Simulation summary

Formula & Symmetry & Method & Result \\
\hline
NiGe3 & Pnma & r2SCAN & net moment 0.00 μB/atom \\
Y4AgGa3 & Imma & a learned potential, harmonic, on a structure that the potential relaxed and DFT didn't & lowest optical phonon at Γ (negative if imaginary) by a learned potential 3 cm⁻¹; highest phonon at Γ without the LO shift by a learned potential 207 cm⁻¹; lowest phonon among the waves that double the cell (negative if imaginary) by a learned potential -1 cm⁻¹; top of the phonon spectrum by a learned potential 207 cm⁻¹ \\
RbBeNbO$_{4}$ & #33 & G0W0@r2SCAN & theoretical excess of the least direct gap over the band gap by G0W0, before the exciton 0.03 eV \\
K$_{2}$NaAs & #194 & r2SCAN+rVV10 & density 2.31 g/cm³; energy above competing phases -22 meV/atom; cohesive energy 2.03 eV/atom \\